DFT results

Q: What does optB88-vdW//rev-vdW-DF2 give for SiClI$_2$(ads) → SiClI(ads) + I(ads) on HfSi(210) (Si termination, b < c < a setting) (remark: not checked against measurements)?
A: The reaction energy (each species adsorbed separately) is -0.29 eV.

Task: estimate the r²SCAN+rVV10//rev-vdW-DF2 result for the reaction Zr(cyclo[CCHCHCHCH])(Cp)* → Zr(Cp)* + cyclo[CCHCHCHCH]* on Al-terminated D023-ZrAl3(110) (remark: this method puts whole depositions too far uphill; an adsorbate's ring lies on the surface, and has nearly left its metal).
Answer: reaction energy (each species adsorbed separately) 0.25 eV

Task: estimate the rev-vdW-DF2 result for the reaction Ni(tmeda)Cl* + Al(C2H5)3Cl* → Ni(tmeda)(C2H5)Cl* + Al(C2H5)2Cl* on Al-terminated NiAl(100) (tmeda: tetramethylethylenediamine) (remark: this method puts whole depositions too far uphill; a bond is so stretched that an adsorbate may be little more than its pieces; a pose with a barely broken bond is lower).
Answer: reaction energy (each species adsorbed separately) 1.70 eV

Task: estimate the r²SCAN+rVV10//rev-vdW-DF2 result for Al(CH$_2$CHCH$_2$)Cl(ads) → Al(CH$_2$CHCH$_2$)(ads) + Cl(ads) on Al-terminated Ni$_2$Al$_3$(10$\bar{1}$1) (remark: this method puts whole depositions too far uphill).
Answer: reaction energy (each species adsorbed separately) 0.06 eV